Simulation summary

the N5 Nb3 Ti2(001) surface (C2/m, #12) (film thickness 19.4 Å) was studied in r2SCAN, where its DOS within ~0.2 eV of EF equals 0.372 states/eV per atom. A film, in (11-20) orientation, of Pd1 Sb1 Sr1 (~9 Å thick, indexed on the ordered crystal's axes) was studied in HSE06, where its DOS within ~0.2 eV of EF equals 0.547 states/eV per atom. Within SG4, the Ag1 Al4 Cu2(10-11) surface (R-3m, #166) (film thickness 12.0 Å) is found to have a DOS within ~0.2 eV of EF of 0.365 states/eV per atom. Within PBEsol, the ordered Hf2Ge0.5Si0.5(100) surface (I422, #97) (film thickness 6.5 Å) is found to have a DOS within ~0.2 eV of EF of 0.833 states/eV per atom. Within PBEsol, the Nb1 W4(100) surface (C2/m, #12) (film thickness 6.5 Å) is found to have a DOS within ~0.2 eV of EF of 1.081 states/eV per atom. Within HISS, the (10-10) surface of Ti2Co3Ge (P63/mmc) (4.2 Å film) is found to have a DOS within ~0.2 eV of EF of 0.510 states/eV per atom. HfZrSn (P4/nmm) was studied in OFR2, where its DOS within ~0.2 eV of EF equals 0.743 states/eV per atom. Within SOGGA, the Al3 Pt2 Sr2(100) surface (C2/m, #12) (film thickness 14.6 Å) is found to have a DOS within ~0.2 eV of EF of 0.515 states/eV per atom. the B2 Fe2 N3 Y3(100) surface (I4/mmm, #139) (film thickness 6.8 Å) was studied in HSE06, where its DOS within ~0.2 eV of EF equals 0.097 states/eV per atom, its degree of spin polarisation around EF equals 47.39 % and its maximum local spin moment equals 2.962 Bohr magnetons. Within PBEsol, the Ag1 Al3 Ti2(11-20) surface (P3m1, #156) (film thickness 7.3 Å) is found to have a DOS within ~0.2 eV of EF of 0.836 states/eV per atom. Hf1 N2 Sc1 (R-3m, #166) was studied in HSE12s, where its DOS within ~0.2 eV of EF equals 0.193 states/eV per atom and its avg. Fermi velocity vF equals 9.909 10⁵ m/s. Within r2SCAN, the Al8 Au1(001) surface (I4/mmm, #139) (film thickness 8.0 Å) is found to have a DOS within ~0.2 eV of EF of 0.449 states/eV per atom.